Computed values

Calculations on TaWSe₄ (space group P6̄m2) with PBE+D3(BJ) yield a lattice constant a of 3.361 Å, a lattice parameter c of 12.53 Å, a calculated density of 9.224 g/cm3, a mean NN distance of 2.564 Å, a minimum distance from Ta to its nearest neighbors of 2.581 Å and a distance from tantalum to the furthest atom in its first coordination sphere of 2.581 Å. Experiment gives W0.50Ta0.50Se2 (alloy, CdCl2 type, R-3m) a density of 8.999 g/cm³ (powder, X-ray density).

Calculations on Li₂ZnSnSe₄ (space group I4̄) (+1% isotropic strain within the (001) plane) with GLLB-SC yield a reciprocal of the direction-averaged inverse hole effective mass of 0.512 m_0.